Simulation summary

| Formula | Symmetry | Case | Theory | Remark | Result |
|---|---|---|---|---|---|
| Rb<sub>2</sub>MoCl<sub>4</sub>Br<sub>2</sub> | I4/mmm, no. 139 | using the Cs<sub>2</sub>MoCl<sub>4</sub>Br<sub>2</sub> cell parameters | DFT-PBEsol | - | lowest ω<sub>opt</sub>(Γ) (< 0 if imaginary) 11.72 cm⁻¹ |
| rhombohedral Al<sub>4</sub>CuO<sub>8</sub>Sc | R3m | - | HSEsol | - | V/N 9.6 Å3/atom |
| orthorhombic MoSi<sub>6</sub>Ti<sub>2</sub> | C222 | - | DFT-PBEsol | without LO-TO splitting | ω<sub>max</sub>(Γ) 416 cm⁻¹ |
| trigonal ordered Ga<sub>0.875</sub>Al<sub>0.125</sub>S | P3m1 | - | r²SCAN+D3(BJ) | - | V/N 21.5 Å3/atom |
| orthorhombic Fe<sub>2</sub>Pd | Cmmm | - | LDA (VWN) | - | density of electronic states g(E) within roughly 0.2 eV on either side of the Fermi level 1.062 states/eV per atom; spin polarisation of the electronic states near the Fermi level -63.67 %; highest spin magnetic moment among all atomic sites 2.702 μ_B |
| rhombohedral nickel trifluoride | R-3c | - | r²SCAN+rVV10 | - | V/N 10.4 Å3/atom |
| Ti2PdIn | P4/mmm | - | DFT-r2SCAN | - | density of electronic states g(E) within roughly 0.2 eV on either side of the Fermi level 1.029 states/eV per atom; mean carrier speed at the Fermi energy 3.575 10⁵ m/s |
| trigonal Ag<sub>2</sub>InY<sub>3</sub> | P-3m1 | - | DFT-PBEsol | - | longitudinal sound speed in the polycrystalline material 3.899 km s⁻¹; transverse acoustic velocity v<sub>T</sub> in polycrystalline form 1.933 km s⁻¹; Debye temperature derived from elastic moduli 224.4 K |